Computed values

When KInMo2O8 (space group P-3m1) is calculated with PET-MAD-S 1.6 (machine-learned potential), the G_VRH is 16.48 GPa, the Hill Young's modulus EH is 43.16 GPa, the elastic stiffness c11 is 84.64 GPa, the elastic stiffness c12 is 40.55 GPa, the elastic stiffness c13 is 19.07 GPa and the elastic stiffness c33 is 42.92 GPa. When MgIn2SiN4 (space group I-42m, No. 121) is calculated with DSH, the computed minimum direct energy gap is 2.889 eV. We ran revTPSS on TiNiZn5 (space group P4/mmm) and found that its density of states within about 0.2 eV of the Fermi energy is 0.465 states/eV per atom. When La2MoO6 (space group I-42m) (at 12 GPa) is calculated with HSE06+BSE, the optical reflectance for 589 nm light is 13.47 % and the refractive index at a wavelength of 589 nm is 2.160.